r2SCAN-D4/SMD//B3LYP-D4 gives scission of the boron–oxygen bond of BF₂-OSi(OH)₃, a cluster model of borosilicate glass, by HF plus HCl in water (with 3 extra water molecules treated explicitly, 1 mol L⁻¹ preassembled etchant, via an associative pathway) (remark: this method missed its lab check; the change with temperature is unreliable; rough, as its top isn't a saddle) a log10 of the pseudo-first-order Eyring rate constant per bond in s⁻¹ at 80 °C and 1 mol/L preassociated etchant of 2.8. r2SCAN-D4/SMD//B3LYP-D4 predicts that the aqueous cleavage of the Si-O bond of SiF3-OSn(OH)3 (a cluster model of a silicate of Sn) by H3PO4 (3 further explicit waters, etchant at 1 mol/L, associative path) (remark: this method missed its lab check; the change with temperature is unreliable; the metal has fewer neighbors than in many solids, so may react far more easily than its film; the metal may hold too few waters; forms with a further bridge, which can be much lower, were left out) has a log10 of the reaction rate per bond in 1/s from the Eyring equation at 80 °C with 1 M etchant of 7.1 and a log10 of the reaction rate per bond in 1/s from the Eyring equation at 160 °C with 1 M etchant of 8.1.